Calculations on bis(cyclopentadienyl)nickel adsorbed on a full inhibitor layer of butanethiol (bound by BuSH → C4H9S* + ½ H2; 5.6 per nm²), less one molecule per cell, on pristine (100) surface of TiN (1.78 nm² cell) with r²SCAN+rVV10 (remark: the reference layer relaxed to a lower form) yield a minimum molecule–inhibitor H–H distance of 2.19 Å, a precursor Ni height relative to the top of the undisturbed layer (highest heavy atom) of 2.1 Å and a net Bader charge of the adsorbed molecule of 0.02 e.
Calculations on the reaction HfCpCl3 → C5H4Cl3Hf* + H* (by C-H scission; HfCpCl3 = trichloro(cyclopentadienyl)hafnium) at a full inhibitor layer of aniline (bound by aniline → C6H6N* + ½ H2; 2.7 per nm²) on bare W(110) slab (1.48 nm² cell, gas at 10 Pa) with transition-state theory on rev-vdW-DF2//r²SCAN+rVV10 (remark: not checked against measurements; assumes that the H is carried off; with estimated vibrations) yield a log10 of the net rate per site in s⁻¹ at 150 °C, ignoring competing reactions of -11.6, a log10 of the net rate per site in s⁻¹ at 250 °C, ignoring competing reactions of -9.8 and a log10 of the net rate per site in s⁻¹ at 350 °C, ignoring competing reactions of -8.4.
Calculations on the reaction N-H* + HfCl4 → N-HfCl3* + HCl on amino-functionalized HfO2(001) (monoclinic phase, μ-NH2 coverage 3.8/nm², μ-OH coverage 3.8/nm²) (1.06 nm² cell) with ωB97M-V//r²SCAN+rVV10 (remark: r2SCAN+rVV10 missed its lab check on barriers; the slab has a lower form) yield an activation barrier from the adsorbed state of 1.54 eV and a ΔE‡ relative to the separated reactants of -1.06 eV.
With rev-vdW-DF2//r²SCAN+rVV10, we obtain for tetrakis(dimethylamido)hafnium adsorbed on a full inhibitor layer of (dimethylamino)dimethyl(octyl)silane (bound by SiMe2(nOct)(NMe2) + H* → SiC10H23* + C2H7N; 2.8 per nm²), less one molecule per cell, on amorphous SiO2 with 4.1 OH per nm² (1.45 nm² cell) (remark: not checked against measurements; a better pose may have been missed; one patch of a glass that a learned potential made; the reference layer relaxed to a lower form; the slab has a lower form) an energy of molecular adsorption, with negative values meaning bound of -0.76 eV.
Calculations on the reaction HfCp(NMe2)3 → C11H22HfN3* + H* (by C-H scission; HfCp(NMe2)3 = (cyclopentadienyl)tris(dimethylamido)hafnium) at a full inhibitor layer of butyl(dimethylamino)dimethylsilane (bound by SiMe2(nBu)(NMe2) → SiC8H20N* + ½ H2; 1.9 per nm²), less one molecule per cell, on bare Ru(0001) slab (1.57 nm² cell) with r²SCAN+rVV10 (remark: not checked against measurements; an unconfirmed saddle; the inhibitors move aside, over an unknown barrier) yield a ΔE‡ relative to the separated reactants of -1.45 eV, an activation barrier from the adsorbed state of 0.51 eV and a transition-state destabilization by the inhibitor (positive if raised), inhibited minus uninhibited surface at their respective best sites of 1.61 eV.
With optB88-vdW//r²SCAN+rVV10, we obtain for the reaction RuCpEt(CO)2 → Ru(C5H5)Et(CO)* + CO* (RuCpEt(CO)2 = dicarbonyl(cyclopentadienyl)(ethyl)ruthenium) at a full inhibitor layer of aniline (bound by aniline → C6H6N* + ½ H2; 5.4 per nm²) on bare Cu(111) slab (1.48 nm² cell) (remark: not checked against measurements; a structure isn't fully relaxed; a surface atom is drawn up, over an unknown barrier; from a constrained structure, not a true saddle; its electronic state is in doubt) a ΔE‡ relative to the separated reactants of 2.12 eV, an activation barrier from the adsorbed state of 2.74 eV and a transition-state destabilization by the inhibitor (positive if raised), inhibited minus uninhibited surface at their respective best sites of 2.35 eV.